hexagonal close-packed Ir (under biaxial strain of +3.6% in the (11-20) plane, other dimensions fixed) was studied in r2SCAN, where its minimum optical phonon frequency ω_min at the Γ point (imaginary modes negative) equals 100.2 cm⁻¹.
SrScGa (P4/nmm) was studied in PBEsol, where its D(E) averaged from about 0.2 eV below to about 0.2 eV above EF equals 0.457 states/eV per atom, its Voigt–Reuss–Hill shear modulus equals 21.54 GPa, its isotropic Young's modulus in the Voigt–Reuss–Hill (VRH) scheme equals 54.80 GPa, its C11 equals 73.84 GPa, its C12 equals 11.08 GPa and its C13 equals 32.60 GPa.
rhombohedral ordered AgMg0.5Hg0.5F3 (R-3) was studied in rev-vdW-DF2, where its volume equals 14.2 Å³ per atom.
Within r2SCAN, epsilon-Ag3Sn (Pmmn) (-1% biaxial strain in the (001) plane) is found to have a maximum distance from Ag to its first-shell neighbors of 3.075 angstrom and an out-of-plane strain ε⊥ for the (001) orientation of 1.216 %.
tetragonal ordered Hf0.5Ti0.5O2 (I41md) was studied in r²SCAN+D3(BJ)-ATM, where its volume equals 11.4 Å³ per atom.
Within PET-OMAD-S (machine-learned potential), Cd4ZnS3Se2 (R3m) is found to have a volume of 24.9 Å³ per atom.
tetragonal SrMn2Sb2 (I4/mmm) (under 0.5 GPa) was studied in MS-PBEl, where its maximum local spin moment equals 4.013 μ_B.
Within WC, Au3Ag2In (P-6m2) (+2.25% shear strain between [11-20] and [0001]) is found to have a D(E) averaged from about 0.2 eV below to about 0.2 eV above EF of 0.280 states/eV per atom, an energy relative to the unstrained structure of 0.843 meV atom⁻¹ and a shear component of the stress tensor of 0.685 GPa.
Within LDA, B2 ScCu (Pm-3m) is found to have a D(E) averaged from about 0.4 eV below to about 0.4 eV above EF of 0.821 states/eV per atom.
Within LDA, monoclinic KRbLaYTe2S2 (P2/m) is found to have a ΔEf of -1.68 eV per atom.
orthorhombic As2Te2Se (Immm) was studied in PBEsol (remark: without LO-TO splitting), where its highest-frequency Γ mode without LO–TO splitting equals 182 cm⁻¹.
hexagonal SrIr3Ga2 (P6/mmm) was studied in HSE06, where its volume equals 17.7 Å³ per atom.
Within r2SCAN, orthorhombic ordered AlP0.75As0.25 (Amm2) ((010) in-plane biaxial strain of -3%) (remark: without LO-TO splitting) is found to have a highest-frequency Γ mode without LO–TO splitting of 460 cm⁻¹.
tetragonal TiRh2Al3 (P4/mmm) was studied in HSE06, where its volume equals 14.1 Å³ per atom.
monoclinic NO2 (P21/c) (under 4 GPa) was studied in r²SCAN+D3(BJ), where its calculated energy gap equals 2.75 eV.
Within optB88-vdW, LaTi2Al4 (I4/mmm) is found to have a D(E) averaged from about 0.2 eV below to about 0.2 eV above EF of 1.100 states/eV per atom.